With r²SCAN+U, we obtain for CaY3Ti4O12 (#1) an energy above hull of 0.0 meV/atom.
Calculations on Nb2VRu9 (#123) with DFT (r2SCAN) yield an energy above hull of 81 meV/atom.
Calculations on NiIn5 (Pmma) with DFT (r2SCAN) yield an energy above hull of 38 meV/atom.
Calculations on MgIn5 (#187) with DFT (r2SCAN) yield an energy above hull of 54 meV/atom.
With DFT (r2SCAN), we obtain for La3TaN4 (#31) an energy above hull of 46 meV/atom.
Calculations on La2Ga (#71) with DFT (r2SCAN) yield an energy above hull of 64 meV/atom, a cohesive energy of 4.00 eV/atom, a states at Fermi level of 0.81 per eV per atom, an unenhanced Sommerfeld coefficient of 5.70 mJ/(mol K²) and a density of 6.51 g/cm³.
Calculations on Er3Pt (#62) with DFT (r2SCAN) yield an energy above hull of 6 meV/atom.
With DFT (r2SCAN), we obtain for TiNbMn2 (#123) an energy above hull of 50 meV/atom.
With DFT (r2SCAN), we obtain for ZnIn2 (#225) an energy above hull of 2 meV/atom.
With DFT (r2SCAN), we obtain for Ra2EuBiO6 (#148) an energy above hull of 0.0 meV/atom, a cohesive energy of 4.86 eV/atom, a density of 8.98 g/cm³ and a formation energy with spin-orbit coupling of -2.379 eV/atom.
With DFT (r2SCAN), we obtain for Ti2Co3Zn (#123) an energy above hull of 28 meV/atom.
Calculations on Mg3ZnIn12 (#123) with DFT (r2SCAN) yield an energy above hull of 48 meV/atom.